| Formula | Space group | Functional | Remark | K/G | Longitudinal elastic wave velocity (v$_l$) [km s⁻¹] | Transverse speed of sound [km s⁻¹] | Debye-averaged speed of sound [km s⁻¹] | θ$_D$ [K] | Minimum lattice thermal conductivity [W/m·K] |
|---|---|---|---|---|---|---|---|---|---|
| Ag$_2$S$_3$Se | Cc | DFT-r2SCAN | - | 2.78 | 3.10 | 1.53 | 1.71 | 181 | 0.43 |
| ScNiZn4 | Pmma | DFT-r2SCAN | metallic, and in good metals electrons carry most of the heat | 2.65 | 4.77 | 2.39 | 2.68 | 323 | 0.87 |
| Ho2Al | Pnma | DFT-r2SCAN | metallic, and in good metals electrons carry most of the heat | 1.80 | 3.66 | 2.07 | 2.30 | 232 | 0.50 |
| PdPt$_7$Si$_2$ | I4/mmm | DFT-r2SCAN | metallic, and in good metals electrons carry most of the heat | 3.24 | 4.45 | 2.08 | 2.34 | 281 | 0.78 |
| GaLaOS$_2$ | Pbcm | DFT-r2SCAN | - | 2.14 | 5.17 | 2.77 | 3.10 | 348 | 0.85 |
| Cd3BeS4 | P-43m | DFT-r2SCAN | - | 2.81 | 4.74 | 2.33 | 2.62 | 278 | 0.66 |
| GaHfMgPt | F-43m | DFT-r2SCAN | metallic, and in good metals electrons carry most of the heat | 3.57 | 4.02 | 1.82 | 2.05 | 236 | 0.64 |
| Pt9In2Bi | P4/mmm | DFT-r2SCAN | metallic, and in good metals electrons carry most of the heat | 3.49 | 3.96 | 1.80 | 2.03 | 237 | 0.65 |
| Au$_3$PtSc$_4$ | Pmm2 | DFT-r2SCAN | metallic, and in good metals electrons carry most of the heat | 5.75 | 3.67 | 1.38 | 1.57 | 173 | 0.49 |
| GaHfZn$_2$ | P4/mmm | DFT-r2SCAN | metallic, and in good metals electrons carry most of the heat | 1.52 | 4.74 | 2.80 | 3.10 | 367 | 0.91 |
| CoLa$_2$Mg$_4$Pt | Amm2 | DFT-r2SCAN | metallic, and in good metals electrons carry most of the heat | 1.95 | 4.02 | 2.22 | 2.47 | 257 | 0.58 |
| Ba$_2$InSbTe$_5$ | Cmc2$_1$ | r2SCAN+rVV10 | - | 1.89 | 3.12 | 1.74 | 1.93 | 174 | 0.33 |
| Co$_4$PtZr$_5$ | P4/mmm | DFT-r2SCAN | metallic, and in good metals electrons carry most of the heat | 2.63 | 4.91 | 2.47 | 2.77 | 320 | 0.83 |
| La3Sc5O12 | Ia-3d | DFT-r2SCAN | - | 2.15 | 6.70 | 3.59 | 4.01 | 492 | 1.3 |
| AlBiHf$_2$Pd$_2$ | I-42d | DFT-r2SCAN | - | 2.16 | 4.36 | 2.33 | 2.60 | 282 | 0.66 |
| MgMoRh$_2$ | P4/mmm | DFT-r2SCAN | metallic, and in good metals electrons carry most of the heat | 1.83 | 5.77 | 3.25 | 3.61 | 440 | 1.1 |
| Mn$_2$O$_8$Zn | P-3 | r2SCAN+rVV10 | - | 1.29 | 3.83 | 2.36 | 2.60 | 327 | 0.85 |
| AsO$_5$Pa | C2/c | DFT-r2SCAN | - | 1.45 | 3.71 | 2.22 | 2.46 | 286 | 0.69 |
| BaCuS$_3$Y | Cmcm | DFT-r2SCAN | - | 1.89 | 4.65 | 2.59 | 2.88 | 301 | 0.67 |
| MnPd3 | I4/mmm | DFT-r2SCAN | metallic, and in good metals electrons carry most of the heat | 3.00 | 4.70 | 2.26 | 2.54 | 307 | 0.85 |
| Ge$_2$IrMg$_2$ | C2/m | DFT-r2SCAN | metallic, and in good metals electrons carry most of the heat | 2.66 | 4.40 | 2.20 | 2.47 | 281 | 0.72 |
| LiMn4O8 | P212121 | r2SCAN+U | - | 1.78 | 6.98 | 3.95 | 4.40 | 598 | 1.7 |
| Ba$_3$CrO$_6$ | Cmc2$_1$ | DFT-r2SCAN | - | 2.37 | 3.54 | 1.84 | 2.06 | 225 | 0.54 |
| CuHfPd$_6$ | P4/mmm | DFT-r2SCAN | metallic, and in good metals electrons carry most of the heat | 3.26 | 4.60 | 2.15 | 2.42 | 292 | 0.81 |
| La$_2$S$_2$Se | Cmc2$_1$ | r2SCAN+rVV10 | - | 2.15 | 4.66 | 2.49 | 2.79 | 280 | 0.61 |
| (C6H8N2)(C6I2F4) | P-1 | r2SCAN+rVV10 | - | 2.32 | 3.03 | 1.59 | 1.77 | 230 | 0.65 |
| Am$_2$BrO$_2$ | C2/m | DFT-r2SCAN | - | 2.59 | 3.03 | 1.53 | 1.71 | 185 | 0.44 |
| HgTe$_2$Zn | I-42d | r2SCAN+rVV10 | - | 2.55 | 3.23 | 1.64 | 1.84 | 174 | 0.37 |
| CuGaIrNi | F-43m | DFT-r2SCAN | metallic, and in good metals electrons carry most of the heat | 3.61 | 4.85 | 2.18 | 2.46 | 316 | 0.95 |
| vacancy-ordered double perovskite Rb2SnBr6 | Fm-3m | r2SCAN+rVV10 | - | 1.90 | 2.60 | 1.44 | 1.61 | 149 | 0.30 |
| FeMg$_7$O$_{16}$Si$_4$ | P-1 | r2SCAN+U | - | 1.66 | 8.40 | 4.85 | 5.39 | 734 | 2.1 |
| Ga2SbP | P-4m2 | r2SCAN+rVV10 | - | 1.59 | 5.02 | 2.93 | 3.25 | 336 | 0.73 |